Computed values

Task: estimate the revPBE+D3(BJ) result for an Al₃In₂P₃As₂(112̄0) slab (No. 160) (4.0 Å thin film).
Answer: CBM depth below vacuum 3.43 eV

Task: estimate the PBE+D3(BJ) result for a neutral vacant W site (VW) (site 4 of 4) in W₂S₃Se (No. 25) (24 atoms per supercell).
Answer: average outward movement of the atoms coordinating the defect site -0.010 Å and max. displacement of host atoms 0.102 Å

Task: estimate the HSE06@PBE result for the (110) surface of AlTaO4 (C2/m) (3.6 Å film).
Answer: calculated direct band gap 5.997 eV

Task: estimate the PBEsol result for a GeSe₂(010) slab (No. 43) (15.7 Å thin film).
Answer: CBM depth below vacuum 4.51 eV

Task: estimate the PBEsol result for W substituting for Ta in Ta2O5 (Cmmm) (1 in 8).
Answer: lattice constant a 3.834 Å, unit-cell edge length b 13.00 Å, lattice parameter c 3.857 Å, ⟨dNN⟩ (dopant site, 6-fold coordination) 1.946 Å and change in average atomic volume -0.613 %

Task: estimate the PBEsol result for ScGa3O6 (R-3).
Answer: Hill shear modulus 84.27 GPa, Hill Young's modulus EH 217.3 GPa, elastic constant C11 352.4 GPa, elastic constant C12 140.4 GPa, elastic constant C13 87.16 GPa and elastic constant C33 249.4 GPa

Q: What does LDA give for a Sn₂ZnNi(101̄0) slab (No. 164) (3.7 Å thin film)?
A: The calculated band gap is 0.00 eV.

Task: estimate the PBEsol result for a NbTe₄(110) slab (No. 124) (9.2 Å thin film).
Answer: surface formation energy 0.22 J m⁻²